Within DFT-r2SCAN, the (100) face of tetragonal BeHgGe2As4 [#82] is found to have a γ_surf of 0.54 J/m^2.